Crystal & Case & Functional & Remark & Core-level Ni 2p3/2 binding energy (from the Fermi level, calibrated to one measured line) [eV] \\
\hline
bare NiSi (010) substrate (Pnma axes, b < a, c) & surface Ni atom (bonded to 6 Si, and to Nb of the adsorbate; 1.3 Å below the adsorbate-free surface's top heavy atom; one of 2 alike) beside reacted NbCl5 (split into Cl3Nb (on Ni and Si), Cl (on Si) and Cl (on Ni and Si)), coverage 0.89 per nm² & RPBE ΔSCF on r2SCAN+rVV10 geometries & its lab check passed, but had no case like this; the thin slab distorts; the surface is metastable, as it has a lower form; its calibration, in a metal, may not carry over; other products may be lower & 853.11 \\